Computed values

According to r2SCAN meta-GGA, TaRu3 in No. 62 has a density of states at the Fermi level of 0.70 per eV per atom.

According to r2SCAN meta-GGA, SrCaGaSi in Amm2 has a density of states at the Fermi level of 0.31 per eV per atom.

According to r2SCAN meta-GGA, Ca2PdGe3 in No. 69 has a density of states at the Fermi level of 0.35 per eV per atom.

At the r2SCAN meta-GGA level, TaIrAu in No. 44 shows a density of states at the Fermi level of 0.44 per eV per atom.

According to r2SCAN meta-GGA, MnCu6Zn in C2/m has a density of states at the Fermi level of 0.28 per eV per atom.

According to r2SCAN meta-GGA, WCr5 in Cmmm has a density of states at the Fermi level of 0.18 per eV per atom.

At the r2SCAN meta-GGA level, CrCoNi in No. 44 shows a density of states at the Fermi level of 0.81 per eV per atom.

According to r2SCAN meta-GGA, Ca8Rh2Pt in No. 8 has a density of states at the Fermi level of 0.62 per eV per atom.

At the r2SCAN meta-GGA level, Li3Cd2PtO6 in No. 12 shows a density of states at the Fermi level of 0.35 per eV per atom.

According to r2SCAN meta-GGA, Cu3Au7Al2 in P-1 has a density of states at the Fermi level of 0.26 per eV per atom.

According to r2SCAN meta-GGA, Y5Al3 in No. 140 has a density of states at the Fermi level of 0.69 per eV per atom.

According to r2SCAN meta-GGA, Ca2CuHfSe5 in Cmc21 has a density of states at the Fermi level of 0.34 per eV per atom.

At the r2SCAN meta-GGA level, Ca2Ni3AlGe4 in No. 115 shows a density of states at the Fermi level of 0.41 per eV per atom.

At the r2SCAN meta-GGA level, CuGa5 in No. 140 shows a density of states at the Fermi level of 0.27 per eV per atom.

According to r2SCAN meta-GGA, ErNiGa4 in No. 63 has a density of states at the Fermi level of 0.29 per eV per atom.

At the r2SCAN meta-GGA level, Sr2Au6GaSn in Pmmn shows a density of states at the Fermi level of 0.34 per eV per atom.